DFT results

Within DFT (r2SCAN), a (100)-oriented tetragonal BaPd2GaSb surface (P4/nmm) (t_film = 6.9 Å) is found to have a WF of 3.4 eV. a (11-20)-oriented rhombohedral V2GaC surface (R3m) (t_film = 5.8 Å) was studied in DFT (r2SCAN), where its WF equals 3.8 eV. Within optB86b-vdW, a (001)-oriented tetragonal AuCu2 surface (I41/amd) (t_film = 17.2 Å) is found to have a WF of 5.0 eV. Within DFT (r2SCAN), a (0001)-oriented hexagonal MnPt3 surface (P63/mmc) (t_film = 4.5 Å) is found to have a WF of 5.1 eV. The (010) surface of SrPtCuAl5 (Imm2) (10.9 Å film) was studied in DFT (PBEsol), where its WF equals 4.0 eV. Within BEEF-vdW, a (10-10)-oriented trigonal Hf2Pd3In surface (P-3m1) (t_film = 12.0 Å) is found to have a WF of 4.4 eV. The (100) surface of CrP (I41md) (10.5 Å film) was studied in WC (remark: doubtful), where its WF equals 4.6 eV. The (010) surface of Y6GaTe5 (C2/m) (19.2 Å film) was studied in hybrid DFT (HSE06), where its WF equals 2.8 eV. Within hybrid DFT (HSE06), the (010) surface of Ba6PN2 (C2/m) (6.2 Å film) is found to have a WF of 2.4 eV. The (100) surface of CuNiO2 (C2/m) (4.8 Å film) was studied in DFT (LDA) (remark: doubtful), where its WF equals 5.4 eV. Within TM, a (001) surface slab of ScZnIn2 (approximately 7 Å in thickness, {0001}-oriented with respect to the parent hexagonal axes) is found to have a WF of 4.0 eV. Within hybrid DFT (HSE06), the (110) surface of La4PdAg3 (P4/mmm) (7.9 Å film) is found to have a WF of 2.9 eV. A (110) surface slab of LaPt (ca. 13 Å thick, outermost lanthanum exchanged for gadolinium) was studied in PBEsol+U, where its WF equals 3.7 eV. Within DFT (LDA), a (110) surface slab of Y3Au2Zn (ca. 13 Å thick, outermost gold exchanged for silver) is found to have a WF of 3.6 eV. Within hybrid DFT (HSE06), the (10-10) surface of ScAuIn (P63/mmc) (12.4 Å film) is found to have a WF of 3.0 eV. a (11-20)-oriented trigonal SrMgAg2In2 surface (P-3m1) (t_film = 9.4 Å) was studied in DFT (r2SCAN), where its WF equals 3.7 eV.